Relaxed structures from a DFT study of Se on Si's site at the Lomer edge dislocation in Si (Fd-3m)

They can include metastable forms and reference structures, such as a clean host or a free molecule. Learned potentials proposed many of the starting structures, and made any amorphous part.

The defect in the dipole's cell (SeSi559, charge +1, net moment 1 μB), relaxed in r2SCAN:
560
Lattice="19.118 -19.3038 -1.9265 19.1181 19.3038 1.9234 0 0 15.3992" pbc="T T T"
Si 19.195 -17.248 -0.002
Si 21.212 -15.866 -0.003
Si 17.386 -15.841 -0.003
Si 15.895 -11.676 -0.001
Si 19.627 -11.738 -0.002
Si 23.467 -11.733 -0.003
Si 12.122 -11.56 -0.003
Si 25.448 -10.371 -0.003
Si 10.194 -10.291 -0.001
Si 14.047 -10.295 -0.002
Si 17.785 -10.314 -0.002
Si 21.551 -10.344 -0.003
Si 8.274 -6.47 -0.001
Si 12.115 -6.472 -0.001
Si 15.827 -6.309 -0.002
Si 19.537 -6.184 -0.002
Si 23.406 -6.162 -0.003
Si 31.292 -6.054 -0.003
Si 27.368 -6.046 -0.003
Si 10.195 -5.237 -0.001
Si 6.491 -5.021 -0.001
Si 13.899 -5.022 -0.001
Si 17.58 -4.813 -0.002
Si 21.407 -4.797 -0.002
Si 25.308 -4.746 -0.003
Si 33.344 -4.743 -0.002
Si 29.338 -4.596 -0.003
Si 9.001 -1.244 -0.001
Si 11.381 -1.246 -0.001
Si 5.409 -0.765 -0.001
Si 14.966 -0.766 -0.002
Si 27.14 -0.846 -0.003
Si 1.54 -0.708 -0.001
Si 18.821 -0.707 -0.002
Si 35.905 -0.668 -0.003
Si 22.646 -0.634 -0.002
Si 31.96 -0.554 -0.003
Si 18.849 -18.592 1.923
Si 17.577 -14.485 1.922
Si 21.392 -14.495 1.922
Si 19.53 -13.105 1.922
Si 23.393 -13.135 1.922
Si 15.828 -12.987 1.924
Si 10.193 -9.011 1.924
Si 14.049 -9.01 1.922
Si 17.786 -8.977 1.923
Si 21.553 -8.952 1.921
Si 25.451 -8.936 1.922
Si 29.317 -8.934 1.923
Si 8.263 -7.745 1.924
Si 12.126 -7.746 1.924
Si 15.893 -7.622 1.923
Si 19.632 -7.554 1.921
Si 23.474 -7.567 1.921
Si 27.381 -7.491 1.924
Si 10.195 -3.992 1.924
Si 6.583 -3.721 1.924
Si 13.805 -3.722 1.924
Si 17.39 -3.457 1.922
Si 21.238 -3.403 1.904
Si 25.205 -3.347 1.92
Si 33.476 -3.348 1.924
Si 8.505 -2.478 1.924
Si 11.883 -2.477 1.924
Si 4.987 -2.097 1.924
Si 15.401 -2.096 1.923
Si 19.198 -2.044 1.922
Si 23.103 -1.986 1.921
Si 35.575 -2.021 1.922
Si 31.585 -1.905 1.929
Si 7.934 1.895 1.924
Si 12.437 1.894 1.924
Si 3.935 2.022 1.924
Si 16.427 2.025 1.926
Si 20.263 2.067 1.937
Si 34.516 2.099 1.92
Si 27.607 2.428 1.916
Si 31.003 2.489 1.928
Si 10.185 3.11 1.924
Si 6.039 3.343 1.924
Si 14.327 3.345 1.925
Si 18.256 3.45 1.926
Si 22.009 3.544 1.945
Si 25.713 3.726 1.909
Si 32.927 3.731 1.925
Si 29.285 3.972 1.915
Si 8.255 7.481 1.924
Si 12.128 7.48 1.924
Si 16.032 7.571 1.925
Si 19.865 7.583 1.929
Si 23.609 7.634 1.926
Si 27.378 7.751 1.923
Si 10.193 8.922 1.924
Si 14.054 8.931 1.924
Si 17.942 8.969 1.926
Si 21.718 8.993 1.924
Si 25.456 9.016 1.923
Si 23.681 12.997 1.923
Si 16.116 13.136 1.924
Si 19.978 13.111 1.924
Si 18.115 14.499 1.924
Si 21.929 14.49 1.923
Si 29.387 -3.186 1.965
Si 27.183 -2.009 1.99
Si 23.984 2.25 2.039
Si 19.198 -17.248 3.848
Si 21.214 -15.865 3.847
Si 17.39 -15.84 3.848
Si 15.896 -11.675 3.849
Si 19.628 -11.737 3.847
Si 23.467 -11.733 3.847
Si 12.121 -11.562 3.845
Si 25.448 -10.371 3.847
Si 10.192 -10.294 3.847
Si 14.046 -10.296 3.846
Si 17.786 -10.313 3.848
Si 21.551 -10.343 3.846
Si 8.274 -6.471 3.849
Si 12.115 -6.473 3.849
Si 15.827 -6.31 3.848
Si 19.542 -6.177 3.839
Si 23.402 -6.164 3.845
Si 10.195 -5.237 3.849
Si 6.492 -5.021 3.849
Si 13.898 -5.023 3.849
Si 17.579 -4.813 3.847
Si 21.411 -4.784 3.837
Si 25.298 -4.745 3.849
Si 9.001 -1.244 3.848
Si 11.382 -1.246 3.849
Si 5.409 -0.765 3.849
Si 14.97 -0.765 3.848
Si 1.54 -0.708 3.849
Si 18.839 -0.707 3.849
Si 35.906 -0.667 3.847
Si 26.695 -0.561 3.833
Si 31.969 -0.548 3.85
Si 7.543 0.545 3.849
Si 12.836 0.545 3.849
Si 3.602 0.669 3.849
Si 16.774 0.671 3.849
Si 24.525 0.755 3.834
Si 34.099 0.768 3.847
Si 30.514 1.244 3.848
Si 10.188 4.57 3.849
Si 6.166 4.74 3.849
Si 25.603 5.022 3.848
Si 33.019 5.029 3.849
Si 29.303 5.226 3.84
Si 8.227 6.034 3.849
Si 12.149 6.034 3.85
Si 23.676 6.316 3.846
Si 27.389 6.471 3.844
Si 31.225 6.464 3.842
Si 21.723 10.326 3.85
Si 25.456 10.298 3.849
Si 19.878 11.746 3.849
Si 23.613 11.685 3.848
Si 22.119 15.846 3.848
Si 18.297 15.868 3.849
Si 20.311 17.252 3.848
Si 31.301 -6.068 3.863
Si 27.362 -6.048 3.851
Si 33.343 -4.744 3.85
Si 29.35 -4.625 3.877
Si 22.711 -0.662 3.854
Si 20.645 0.717 3.852
Si 28.133 1.238 3.856
Si 14.209 4.741 3.85
Si 18.097 4.816 3.854
Si 21.892 4.863 3.882
Si 16.098 6.171 3.851
Si 19.944 6.226 3.86
Si 14.062 10.362 3.85
Si 17.952 10.354 3.852
Si 16.036 11.737 3.851
Si 12.138 11.808 3.852
Si 18.849 -18.591 5.773
Si 17.579 -14.483 5.773
Si 21.393 -14.495 5.772
Si 19.531 -13.104 5.772
Si 23.393 -13.135 5.772
Si 15.829 -12.987 5.774
Si 10.192 -9.015 5.773
Si 14.047 -9.013 5.773
Si 17.789 -8.973 5.77
Si 21.552 -8.952 5.771
Si 25.448 -8.937 5.773
Si 29.315 -8.934 5.774
Si 8.263 -7.746 5.774
Si 12.124 -7.749 5.773
Si 15.892 -7.623 5.773
Si 23.471 -7.567 5.771
Si 19.635 -7.548 5.767
Si 27.377 -7.491 5.775
Si 10.193 -3.992 5.774
Si 6.583 -3.72 5.774
Si 13.803 -3.723 5.773
Si 17.386 -3.458 5.772
Si 21.217 -3.429 5.772
Si 25.168 -3.346 5.771
Si 33.468 -3.344 5.773
Si 29.327 -3.123 5.772
Si 8.505 -2.477 5.773
Si 11.882 -2.478 5.774
Si 4.986 -2.097 5.774
Si 15.399 -2.098 5.773
Si 19.195 -2.051 5.773
Si 23.062 -2.021 5.775
Si 35.571 -2.019 5.772
Si 27.063 -1.903 5.772
Si 31.573 -1.897 5.773
Si 7.935 1.894 5.774
Si 12.443 1.894 5.774
Si 3.936 2.022 5.774
Si 16.443 2.023 5.774
Si 20.3 2.059 5.777
Si 24.101 2.111 5.765
Si 34.522 2.101 5.772
Si 27.624 2.474 5.775
Si 31.004 2.48 5.773
Si 10.188 3.109 5.774
Si 6.041 3.343 5.773
Si 14.336 3.342 5.774
Si 18.282 3.439 5.774
Si 22.106 3.467 5.775
Si 25.705 3.722 5.773
Si 32.927 3.725 5.772
Si 29.311 3.99 5.771
Si 8.255 7.481 5.774
Si 12.128 7.48 5.775
Si 16.033 7.571 5.776
Si 19.866 7.582 5.784
Si 23.613 7.628 5.773
Si 27.377 7.746 5.772
Si 10.193 8.922 5.775
Si 14.055 8.93 5.776
Si 17.944 8.968 5.779
Si 21.722 8.988 5.773
Si 25.457 9.013 5.773
Si 23.682 12.997 5.773
Si 16.115 13.138 5.775
Si 19.979 13.111 5.774
Si 18.115 14.499 5.774
Si 21.929 14.49 5.773
Si 19.198 -17.248 7.698
Si 21.214 -15.865 7.697
Si 17.39 -15.84 7.697
Si 15.898 -11.671 7.697
Si 19.627 -11.736 7.698
Si 23.466 -11.733 7.697
Si 12.122 -11.562 7.702
Si 25.446 -10.372 7.697
Si 10.193 -10.294 7.7
Si 14.047 -10.296 7.7
Si 17.789 -10.307 7.698
Si 21.55 -10.342 7.697
Si 8.273 -6.471 7.698
Si 12.113 -6.473 7.698
Si 15.824 -6.31 7.698
Si 19.532 -6.188 7.697
Si 23.398 -6.166 7.697
Si 27.355 -6.04 7.697
Si 31.282 -6.044 7.697
Si 10.194 -5.237 7.698
Si 6.491 -5.021 7.699
Si 13.897 -5.024 7.698
Si 17.577 -4.815 7.697
Si 21.398 -4.802 7.697
Si 25.292 -4.744 7.697
Si 33.338 -4.741 7.697
Si 29.319 -4.58 7.697
Si 9.001 -1.244 7.698
Si 11.383 -1.246 7.699
Si 5.409 -0.765 7.699
Si 14.972 -0.765 7.698
Si 1.54 -0.708 7.699
Si 18.844 -0.708 7.698
Si 22.721 -0.663 7.697
Si 35.905 -0.666 7.696
Si 26.67 -0.549 7.697
Si 31.965 -0.546 7.697
Si 7.543 0.545 7.699
Si 12.838 0.544 7.698
Si 3.602 0.669 7.699
Si 16.779 0.669 7.698
Si 20.654 0.711 7.697
Si 24.531 0.764 7.697
Si 34.098 0.767 7.696
Si 28.126 1.24 7.697
Si 30.508 1.244 7.697
Si 10.19 4.57 7.698
Si 6.166 4.74 7.698
Si 14.214 4.739 7.698
Si 18.107 4.81 7.697
Si 21.923 4.825 7.698
Si 25.607 5.026 7.697
Si 33.019 5.027 7.697
Si 29.312 5.237 7.697
Si 8.228 6.033 7.698
Si 12.151 6.032 7.698
Si 16.105 6.165 7.697
Si 19.967 6.202 7.698
Si 23.68 6.313 7.697
Si 27.392 6.472 7.697
Si 31.233 6.472 7.697
Si 21.725 10.324 7.698
Si 25.457 10.297 7.697
Si 14.065 10.357 7.705
Si 17.95 10.359 7.699
Si 16.034 11.739 7.7
Si 19.879 11.744 7.698
Si 23.614 11.685 7.697
Si 12.142 11.8 7.709
Si 22.118 15.846 7.698
Si 18.293 15.869 7.698
Si 20.309 17.253 7.698
Si 18.849 -18.592 9.623
Si 17.577 -14.484 9.623
Si 21.392 -14.495 9.622
Si 19.53 -13.104 9.623
Si 23.392 -13.135 9.622
Si 15.829 -12.985 9.621
Si 10.194 -9.011 9.623
Si 14.049 -9.01 9.624
Si 17.789 -8.973 9.626
Si 21.552 -8.951 9.623
Si 25.449 -8.937 9.621
Si 29.315 -8.935 9.619
Si 8.263 -7.745 9.623
Si 12.126 -7.746 9.623
Si 15.894 -7.621 9.624
Si 23.471 -7.567 9.622
Si 19.635 -7.549 9.628
Si 27.378 -7.491 9.619
Si 10.193 -3.992 9.623
Si 6.583 -3.72 9.623
Si 13.803 -3.723 9.623
Si 17.386 -3.458 9.622
Si 21.217 -3.429 9.623
Si 25.168 -3.346 9.622
Si 33.468 -3.344 9.621
Si 29.327 -3.123 9.622
Si 8.505 -2.477 9.623
Si 11.882 -2.478 9.623
Si 4.986 -2.097 9.624
Si 15.398 -2.098 9.622
Si 19.195 -2.051 9.622
Si 23.062 -2.021 9.619
Si 35.571 -2.02 9.621
Si 27.063 -1.903 9.622
Si 31.573 -1.897 9.621
Si 7.935 1.894 9.623
Si 12.443 1.894 9.623
Si 3.936 2.022 9.624
Si 16.443 2.023 9.621
Si 20.299 2.06 9.618
Si 24.101 2.111 9.63
Si 34.523 2.101 9.621
Si 27.624 2.474 9.619
Si 31.004 2.48 9.621
Si 10.188 3.109 9.623
Si 6.041 3.343 9.623
Si 14.336 3.342 9.623
Si 18.281 3.44 9.621
Si 22.106 3.467 9.621
Si 25.705 3.722 9.622
Si 32.926 3.725 9.621
Si 29.311 3.99 9.623
Si 8.254 7.48 9.623
Si 12.128 7.478 9.623
Si 16.037 7.565 9.621
Si 19.867 7.582 9.612
Si 23.614 7.628 9.621
Si 27.377 7.746 9.623
Si 10.192 8.919 9.623
Si 14.06 8.921 9.623
Si 17.945 8.967 9.618
Si 21.722 8.988 9.622
Si 25.457 9.013 9.622
Si 23.681 12.997 9.622
Si 16.111 13.139 9.624
Si 19.977 13.112 9.622
Si 18.112 14.499 9.623
Si 21.928 14.49 9.623
Si 19.195 -17.248 11.548
Si 21.212 -15.866 11.547
Si 17.386 -15.841 11.547
Si 15.895 -11.675 11.548
Si 19.627 -11.737 11.548
Si 23.467 -11.733 11.547
Si 12.122 -11.56 11.549
Si 25.447 -10.371 11.546
Si 10.194 -10.291 11.548
Si 14.047 -10.295 11.549
Si 17.785 -10.313 11.548
Si 21.551 -10.343 11.547
Si 8.274 -6.47 11.548
Si 12.115 -6.471 11.548
Si 15.827 -6.308 11.549
Si 23.402 -6.164 11.549
Si 31.301 -6.069 11.53
Si 27.362 -6.048 11.543
Si 10.195 -5.237 11.548
Si 6.491 -5.021 11.548
Si 13.899 -5.022 11.548
Si 17.58 -4.812 11.548
Si 25.298 -4.745 11.545
Si 33.344 -4.745 11.543
Si 29.35 -4.625 11.517
Si 9.001 -1.244 11.548
Si 11.382 -1.246 11.548
Si 5.409 -0.765 11.549
Si 14.97 -0.766 11.547
Si 1.54 -0.708 11.549
Si 18.839 -0.707 11.546
Si 22.711 -0.662 11.541
Si 35.906 -0.667 11.546
Si 31.969 -0.548 11.544
Si 7.543 0.545 11.548
Si 12.836 0.545 11.548
Si 3.602 0.669 11.549
Si 16.774 0.671 11.547
Si 20.644 0.718 11.543
Si 34.099 0.767 11.545
Si 28.133 1.237 11.537
Si 30.514 1.244 11.547
Si 10.188 4.57 11.548
Si 6.165 4.74 11.548
Si 14.209 4.74 11.547
Si 18.098 4.814 11.543
Si 21.892 4.863 11.513
Si 25.603 5.022 11.546
Si 33.02 5.03 11.543
Si 8.227 6.033 11.548
Si 12.149 6.032 11.547
Si 16.099 6.168 11.547
Si 19.944 6.226 11.535
Si 23.677 6.316 11.549
Si 27.389 6.472 11.55
Si 21.723 10.326 11.545
Si 25.456 10.298 11.546
Si 14.065 10.357 11.541
Si 17.953 10.354 11.545
Si 16.036 11.735 11.546
Si 19.878 11.745 11.547
Si 23.613 11.685 11.546
Si 12.143 11.799 11.537
Si 22.118 15.846 11.547
Si 18.293 15.869 11.548
Si 20.309 17.252 11.547
Si 19.542 -6.177 11.556
Si 21.411 -4.784 11.557
Si 26.695 -0.561 11.561
Si 24.525 0.755 11.561
Si 29.303 5.226 11.554
Si 31.225 6.465 11.551
Si 29.387 -3.186 13.429
Si 27.183 -2.008 13.404
Si 23.984 2.251 13.356
Si 18.848 -18.592 13.472
Si 17.577 -14.485 13.472
Si 21.392 -14.496 13.472
Si 19.529 -13.106 13.472
Si 23.393 -13.135 13.472
Si 15.827 -12.988 13.473
Si 10.193 -9.01 13.473
Si 14.049 -9.01 13.473
Si 17.786 -8.977 13.473
Si 21.553 -8.952 13.473
Si 25.451 -8.936 13.472
Si 29.317 -8.934 13.471
Si 8.263 -7.744 13.474
Si 12.126 -7.746 13.473
Si 15.893 -7.622 13.473
Si 19.632 -7.554 13.473
Si 23.474 -7.567 13.472
Si 27.382 -7.491 13.47
Si 10.195 -3.992 13.473
Si 6.583 -3.721 13.473
Si 13.806 -3.722 13.473
Si 17.391 -3.457 13.473
Si 21.238 -3.403 13.49
Si 25.205 -3.347 13.474
Si 33.477 -3.349 13.47
Si 8.505 -2.477 13.473
Si 11.883 -2.477 13.473
Si 4.987 -2.097 13.474
Si 15.401 -2.096 13.472
Si 19.198 -2.044 13.474
Si 23.102 -1.985 13.474
Si 35.575 -2.021 13.47
Si 31.585 -1.905 13.464
Si 7.934 1.894 13.473
Si 12.437 1.894 13.473
Si 3.934 2.022 13.474
Si 16.427 2.024 13.47
Si 20.263 2.066 13.459
Si 34.516 2.099 13.472
Si 27.607 2.428 13.477
Si 31.004 2.489 13.466
Si 10.185 3.109 13.473
Si 6.039 3.343 13.473
Si 14.327 3.345 13.472
Si 18.257 3.449 13.471
Si 22.009 3.544 13.45
Si 25.713 3.725 13.486
Si 32.927 3.732 13.468
Si 29.284 3.972 13.479
Si 8.255 7.481 13.473
Si 12.128 7.48 13.472
Si 16.032 7.571 13.471
Si 19.865 7.583 13.467
Si 23.609 7.634 13.469
Si 27.378 7.751 13.471
Si 10.192 8.922 13.472
Si 14.054 8.931 13.471
Si 17.943 8.968 13.471
Si 21.718 8.993 13.471
Si 25.456 9.016 13.472
Si 23.681 12.997 13.472
Si 16.116 13.135 13.471
Si 19.978 13.111 13.472
Si 18.115 14.498 13.472
Si 21.929 14.49 13.472
Si 7.543 0.545 15.398
Si 12.833 0.546 15.398
Si 3.602 0.669 15.399
Si 16.764 0.677 15.398
Si 20.602 0.744 15.398
Si 34.095 0.762 15.396
Se 24.375 0.994 15.397
Si 28.155 1.201 15.396
Si 30.535 1.262 15.397
Si 10.187 4.57 15.398
Si 6.165 4.74 15.398
Si 14.207 4.741 15.398
Si 18.094 4.817 15.398
Si 21.891 4.869 15.397
Si 25.599 5.041 15.397
Si 33.017 5.028 15.396
Si 29.303 5.229 15.397
Si 8.227 6.034 15.398
Si 12.147 6.034 15.398
Si 16.095 6.173 15.398
Si 19.94 6.228 15.398
Si 23.671 6.328 15.397
Si 27.393 6.479 15.397
Si 31.226 6.466 15.396
Si 21.722 10.326 15.397
Si 25.456 10.299 15.397
Si 14.062 10.362 15.397
Si 17.952 10.354 15.398
Si 16.035 11.737 15.398
Si 19.877 11.746 15.397
Si 23.612 11.686 15.397
Si 12.139 11.808 15.395
Si 22.119 15.845 15.397
Si 18.297 15.868 15.397
Si 20.311 17.252 15.397
